Computed values

2H-aluminum nitride, K_Al center, charge +1, spin 3/2, about C3v symmetry, nucleus: N with 4 Al at 1.90 to 1.97 Å and 1 K at 2.92 Å, 3.19 Å from the atom with the most spin; HSE06 (remark: a state with opposed spins is lower; the ground state is unsure); net p spin on the atom (in its PAW sphere) 0.016 electrons
beta-gallium oxide (C2/m, monoclinic), nearest-neighbor Be_Ga–Li_Ga pair, charge 0, spin 1/2, on the Ga site with 4 O at a mean 1.84 Å and the Ga site with 4 O at a mean 1.84 Å, about C1 symmetry, nucleus: Be with 3 O at 1.61 to 1.65 Å, part of the defect, 3.09 Å from the atom with the most spin; HSE06; net p spin on the atom (in its PAW sphere) -0.003 electrons
monoclinic hafnium oxide (P2_1/c, monoclinic), nearest-neighbor C_O–Ca_Hf pair, charge -1, spin 1/2, on the O site with 3 Hf at a mean 2.08 Å, about C1 symmetry, nucleus: O with 1 C at 1.47 Å and 3 Hf at 2.19 to 2.23 Å, 1.47 Å from the atom with the most spin; HSE06; net p spin on the atom (in its PAW sphere) 0.041 electrons
HfZrO4 (HZO) (Pc, monoclinic), Y_Hf center, polar orthorhombic phase, Hf and Zr in alternate (001) planes, charge 0, spin 1/2, about C1 symmetry, nucleus: O with 2 Hf at 2.06 to 2.12 Å and 1 Zr at 2.18 Å, 2.7 Å from the atom with the most spin; HSE06 (remark: a lower, rearranged state exists; the defect's images may have set the spin's place); net p spin on the atom (in its PAW sphere) 0.037 electrons